Computed values

According to r2SCAN+rVV10, the reaction C2H5O* + H2O → EtOH + OH* at a full inhibitor layer of ethanol (bound by EtOH + OH* → C2H5O* + H2O; 5.4 per nm²) on a-Al₂O₃ with an OH site density of 7.2 sites/nm² (supercell area of 1.11 nm²) (remark: one patch of a glass that a learned potential made; the reference surface relaxed to a lower form; the slab has a lower form) has a d_TS(H–O) of the bond formed in the reaction of 1.16 Å, a d_TS(O–Al) of the bond formed in the reaction of 1.98 Å, a d_TS(O–H) of the bond cleaved in the reaction of 1.27 Å, a d_TS(O–Al) of the bond cleaved in the reaction of 1.99 Å, a minimum possible magnitude of the transition state's imaginary frequency of 696 cm^-1 and a zero-point energy correction to the transition-state energy relative to the separated reactants of 0.02 eV. According to r2SCAN+rVV10, the reaction aniline → NHPh* + H* (by N-H scission, opening one of the surface's Si-O bonds) on α-cristobalite SiO₂(101) slab terminated with chlorine at 4.9 atoms/nm² (supercell area of 1.63 nm²) has a d_TS(H–O) of the bond formed in the reaction of 1.41 Å, a d_TS(N–Si) of the bond formed in the reaction of 1.83 Å, a d_TS(N–H) of the bond cleaved in the reaction of 1.11 Å, a d_TS(O–Si) of the bond cleaved in the reaction of 2.37 Å and a minimum possible magnitude of the transition state's imaginary frequency of 276 cm^-1. At the r2SCAN+rVV10 level, the reaction N-H* + SiPh(OMe)3 → N-SiPh(OMe)2* + MeOH (SiPh(OMe)3 = trimethoxy(phenyl)silane) on amorphous Si3N4 with 4.3 NH2 and 4.3 NH per nm² (1.16 nm² cell) (remark: one patch of a glass that a learned potential made; the slab has a lower form) shows a d_TS(H–O) of the bond formed in the reaction of 1.26 Å, a d_TS(Si–N) of the bond formed in the reaction of 1.80 Å, a d_TS(N–H) of the bond cleaved in the reaction of 1.24 Å, a d_TS(Si–O) of the bond cleaved in the reaction of 2.07 Å, a minimum possible magnitude of the transition state's imaginary frequency of 1090 cm^-1 and a zero-point energy correction to the transition-state energy relative to the separated reactants of -0.09 eV. According to r2SCAN+rVV10, the reaction O-H* + RuO4 → O-RuO3(OH)* on a-Ta₂O₅ with an OH site density of 4.7 sites/nm² (supercell area of 1.27 nm²) (remark: one patch of a glass that a learned potential made; the slab has a lower form) has a d_TS(H–O) of the bond formed in the reaction of 1.19 Å, a d_TS(Ru–O) of the bond formed in the reaction of 2.07 Å, a d_TS(O–H) of the bond cleaved in the reaction of 1.25 Å, a minimum possible magnitude of the transition state's imaginary frequency of 1400 cm^-1 and a zero-point energy correction to the transition-state energy relative to the separated reactants of -0.04 eV. At the r2SCAN+rVV10 level, the reaction OH* + BuSH → SBu* + H2O (BuSH = butanethiol) on amorphous MoO3 with 4.1 OH per nm² (a model of molybdenum's native oxide) (1.46 nm² cell) (remark: one patch of a glass that a learned potential made) shows a d_TS(H–O) of the bond formed in the reaction of 1.14 Å, a d_TS(Mo–S) of the bond formed in the reaction of 2.53 Å, a d_TS(S–H) of the bond cleaved in the reaction of 1.72 Å and a minimum possible magnitude of the transition state's imaginary frequency of 223 cm^-1. At the r2SCAN+rVV10 level, the reaction RuCpEt(CO)2 → C9H9O2Ru* + H* (by C-H scission; RuCpEt(CO)2 = dicarbonyl(cyclopentadienyl)(ethyl)ruthenium) on Cu₂O(100) with 5.6×10¹⁴ cm⁻² bridging OH (copper native oxide model) (supercell area of 1.43 nm²) shows a d_TS(H–O) of the bond formed in the reaction of 1.30 Å, a d_TS(C–Cu) of the bond formed in the reaction of 1.94 Å, a d_TS(C–H) of the bond cleaved in the reaction of 1.34 Å and a minimum possible magnitude of the transition state's imaginary frequency of 921 cm^-1.